Calculated properties

formula  symmetry  theory  result
CaTi₂N₃  Immm, #71  r²SCAN  average QTAIM atomic volume of Ca 12.1 Å^3; average QTAIM atomic volume of Ti 8.2 Å^3; average QTAIM atomic volume of N 14.2 Å^3
C₁₄H₁₃AuClN₃  P1̄, #2  r2SCAN+rVV10  average QTAIM atomic volume of N 12.5 Å^3; average QTAIM atomic volume of H 6.3 Å^3; average QTAIM atomic volume of Au 30.3 Å^3; average QTAIM atomic volume of C 10.2 Å^3; average QTAIM atomic volume of Cl 31.7 Å^3
Ba₂GaGeN  P2₁/m, #11  r2SCAN+rVV10  average QTAIM atomic volume of Ba 28.4 Å^3; average QTAIM atomic volume of Ga 19.8 Å^3; average QTAIM atomic volume of Ge 37.6 Å^3; average QTAIM atomic volume of N 18.7 Å^3
Pt₄AgBi  F4̄3m, #216  r²SCAN  average QTAIM atomic volume of Pt 18.1 Å^3; average QTAIM atomic volume of Ag 17.0 Å^3; average QTAIM atomic volume of Bi 19.6 Å^3